Q: What does optB86b-vdW give for Pb$_{4}$S$_{3}$ (space group #12)?
A: The density of states within about 0.4 eV of the Fermi energy is 0.330 states/eV per atom.

Q: What does HSE06 give for In-site Pb (site 2 of 4) in HgIn$_{4}$As$_{4}$Se (space group #160) (6.25% Pb-doped)?
A: The computed gap between the highest occupied and lowest unoccupied levels is 0.000 eV.

Task: estimate the PBEsol result for the (11$\bar{2}$0) surface of SrCoSeO$_{6}$ (space group #149) (9.7 Å slab) (remark: doubtful).
Answer: surface energy σ 0.82 J m⁻²

Q: What does r²SCAN+rVV10 give for Ti$_{3}$Ni$_{2}$ (space group #123)?
A: The density of states within about 0.2 eV of the Fermi energy is 1.138 states/eV per atom.

Q: What does WC give for Ba$_{2}$CaRuO$_{6}$ (space group #225) (remark: not the ground state)?
A: The magnetization M is 0.19 μB per atom.

Q: What does HSE06 give for Br-site Cl in BaHOBr (space group #62) (1 of 8 replaced)?
A: The lattice constant a is 7.577 Å, the unit cell dimension b is 4.375 Å, the cell length c is 10.70 Å, the avg. dopant–NN distance (2 neighbors) is 3.076 Å and the per-atom volume change ΔV/V$_{0}$ is -1.205 %.

Task: estimate the MACE-MPA-0 (machine-learned potential) result for Ir$_{2}$CoZn (space group #160).
Answer: compression modulus 251 GPa

Task: estimate the HSEsol result for BaO$_{6}$Br$_{2}$ (space group #15).
Answer: computed band gap E$_{g}$ 5.93 eV